DFT results

1. Sc$_{2}$S$_{2}$Se (space group Immm): rev-vdW-DF2 θ$_{D}$ from elastic constants 384.7 K
2. BaLaPd$_{6}$Au$_{4}$ (space group Immm): r²SCAN θ$_{D}$ from elastic constants 243.9 K
3. CdLuAsS (space group R3m): GGA-PBEsol θ$_{D}$ from elastic constants 149.8 K
4. TiV$_{2}$Ir (space group F$\bar{4}$3m): GGA-PBEsol θ$_{D}$ from elastic constants 407.2 K
5. ordered Mg$_{0.4}$Cd$_{0.6}$S$_{0.2}$Se$_{0.8}$ (space group R3m): GGA-PBEsol θ$_{D}$ from elastic constants 207.2 K
6. In$_{4}$NP$_{2}$As (space group Pmm2): PET-OMAD-S (machine-learned potential) θ$_{D}$ from elastic constants 277.9 K
7. Zn4SSeTe2 (space group P3m1): GGA-PBEsol θ$_{D}$ from elastic constants 253.9 K
8. PtTiGeSi (space group Pmn2$_{1}$): GGA-PBEsol θ$_{D}$ from elastic constants 360.4 K
9. GaGeO$_{3}$ (space group P$\bar{3}$1m): DFT-LDA θ$_{D}$ from elastic constants 501.7 K
10. SrMg$_{4}$S$_{2}$O$_{3}$ (space group Cm): GGA-PBEsol θ$_{D}$ from elastic constants 362.0 K
11. Ti2Pt2GeSi (space group R3m): GGA-PBEsol θ$_{D}$ from elastic constants 349.1 K
12. MgAg2SiSe4 (space group I-4): HSE θ$_{D}$ from elastic constants 207.8 K
13. ordered Sr$_{2}$BO$_{3}$Br$_{0.5}$Cl$_{0.5}$ (space group P3m1): GGA-PBEsol θ$_{D}$ from elastic constants 344.7 K
14. Hf$_{2}$MoPd (space group Fm$\bar{3}$m): GGA-PBEsol θ$_{D}$ from elastic constants 309.0 K
15. intermetallic ZrInGa₂ (space group #119): HSE θ$_{D}$ from elastic constants 376.5 K
16. ordered ZnSe$_{0.5}$Te$_{0.5}$ (space group P4/mmm): vdW-DF2 θ$_{D}$ from elastic constants 234.2 K
17. GaAl2PAs2 (space group Immm): HSE θ$_{D}$ from elastic constants 390.9 K
18. InB3Sb4 (space group Cm): MACE-MPA-0 (machine-learned potential) θ$_{D}$ from elastic constants 269.5 K
19. aluminum niobate (AlNbO$_{4}$) (space group P2/c): GGA-PBEsol θ$_{D}$ from elastic constants 657.1 K
20. YMgLaAg (space group F-43m): GGA-PBEsol θ$_{D}$ from elastic constants 199.2 K
21. GaB$_{3}$P$_{2}$Sb$_{2}$ (space group Cmm2): r²SCAN θ$_{D}$ from elastic constants 519.7 K
22. SrCu$_{2}$SiSe$_{2}$Te$_{2}$ (space group C2): GGA-PBEsol θ$_{D}$ from elastic constants 204.1 K
23. RbCd$_{2}$BO$_{3}$Br$_{2}$ (space group R32): GGA-PBEsol θ$_{D}$ from elastic constants 164.5 K
24. KAgTe (space group P6$_{3}$/mmc): GGA-PBEsol θ$_{D}$ from elastic constants 189.3 K